| formula | space group | functional | result | experimental value |
|---|---|---|---|---|
| K2U3WO12 | P-1 | r²SCAN+U | electron density of states mass 32 m_e; effective density of conduction states at 300 K 4.5e+21 per cm³; distance to the next conduction band of its spin 0.13 eV; distance to the conduction bottom of the other spin 0.00 eV; hole density of states mass 25 m_e; effective density of valence states at 300 K 3e+21 per cm³ | - |
| FeMoO4Cl | #129 | r²SCAN+U | electron density of states mass 8.3 m_e; effective density of conduction states at 300 K 6e+20 per cm³; distance to the next conduction band of its spin 0.00 eV; hole mass 5.9 m_e; hole density of states mass 8.6 m_e; effective density of valence states at 300 K 6.3e+20 per cm³ | - |
| Rb4Ce3S8 | #166 | r²SCAN+rVV10 | electron density of states mass 39 m_e; effective density of conduction states at 300 K 6e+21 per cm³; distance to the next conduction band 0.00 eV; hole mass 2.2 m_e; hole density of states mass 6.4 m_e; effective density of valence states at 300 K 4.1e+20 per cm³ | - |
| Li2Cu2ThSe4 | #12 | r²SCAN | electron density of states mass 1.6 m_e; effective density of conduction states at 300 K 4.9e+19 per cm³; distance to the next conduction band 0.96 eV; hole mass 1.1 m_e; hole density of states mass 3.1 m_e; effective density of valence states at 300 K 1.3e+20 per cm³ | - |
| Li2SrUF8 | #82 | r²SCAN+U | electron density of states mass 32 m_e; effective density of conduction states at 300 K 4.5e+21 per cm³; distance to the next conduction band of its spin 0.24 eV; distance to the conduction bottom of the other spin 1.01 eV; hole density of states mass 29 m_e; effective density of valence states at 300 K 3.9e+21 per cm³ | - |
| olivine cobalt(II) orthosilicate | - | r²SCAN+U | electron density of states mass 13 m_e; effective density of conduction states at 300 K 1.2e+21 per cm³; distance to the next conduction band of its spin 0.19 eV; hole mass 15 m_e; hole density of states mass 11 m_e; effective density of valence states at 300 K 8.9e+20 per cm³ | - |
| BaV(SO4)2 | #148 | r²SCAN+U | electron density of states mass 15 m_e; effective density of conduction states at 300 K 1.5e+21 per cm³; distance to the next conduction band of its spin 0.00 eV; distance to the conduction bottom of the other spin 0.23 eV; hole density of states mass 32 m_e; effective density of valence states at 300 K 4.5e+21 per cm³ | - |
| TlMnRuO6 | #149 | r²SCAN | electron density of states mass 2.3 m_e; effective density of conduction states at 300 K 8.8e+19 per cm³; distance to the next conduction band of its spin 0.35 eV; hole mass 4.3 m_e; hole density of states mass 8.5 m_e; effective density of valence states at 300 K 6.3e+20 per cm³ | - |
| Tl2HgPdCl6 | C2/m | r²SCAN+rVV10 | electron density of states mass 5.1 m_e; effective density of conduction states at 300 K 2.9e+20 per cm³; distance to the next conduction band 1.42 eV; hole mass 2.0 m_e; hole density of states mass 2.6 m_e; effective density of valence states at 300 K 1.1e+20 per cm³ | - |
| NaLiReF6 | P-31c | r²SCAN | electron density of states mass 25 m_e; effective density of conduction states at 300 K 3.2e+21 per cm³; distance to the next conduction band of its spin 0.00 eV; distance to the conduction bottom of the other spin 1.87 eV; hole density of states mass 31 m_e; effective density of valence states at 300 K 4.4e+21 per cm³ | - |
| Na8GeP4 | #227 | r²SCAN | electron density of states mass 0.20 m_e; effective density of conduction states at 300 K 2.3e+18 per cm³; distance to the next conduction band 0.69 eV; hole mass 3.2 m_e; hole density of states mass 12 m_e; effective density of valence states at 300 K 1e+21 per cm³ | - |
| K3EuV2O8 | P21/m | r²SCAN | electron density of states mass 8.3 m_e; effective density of conduction states at 300 K 6e+20 per cm³; distance to the next conduction band of its spin 0.00 eV; distance to the conduction bottom of the other spin 3.24 eV; hole mass 13 m_e; hole density of states mass 6.4 m_e | - |
| Cs2Ni3F8 | #12 | r²SCAN+U | electron density of states mass 19 m_e; effective density of conduction states at 300 K 2e+21 per cm³; distance to the next conduction band of its spin 0.00 eV; distance to the conduction bottom of the other spin 0.12 eV; hole mass 39 m_e; hole density of states mass 14 m_e | - |
| NaNpW2O8 | #82 | r²SCAN | electron density of states mass 2.3 m_e; effective density of conduction states at 300 K 8.7e+19 per cm³; distance to the next conduction band of its spin 0.11 eV; hole mass 25 m_e; hole density of states mass 16 m_e; effective density of valence states at 300 K 1.7e+21 per cm³ | - |
| Tl2InSbBr6 | R3 | r²SCAN+rVV10 | electron density of states mass 4.6 m_e; effective density of conduction states at 300 K 2.4e+20 per cm³; distance to the next conduction band 0.15 eV; hole mass 0.76 m_e; hole density of states mass 0.71 m_e; effective density of valence states at 300 K 1.5e+19 per cm³ | - |
| CdSiP2 | I-42d | r²SCAN | electron density of states mass 0.38 m_e; effective density of conduction states at 300 K 5.8e+18 per cm³; distance to the next conduction band 0.65 eV; hole mass 0.45 m_e; hole density of states mass 0.44 m_e; effective density of valence states at 300 K 7.3e+18 per cm³ | hole mass = 0.7 m_e (chalcopyrite) |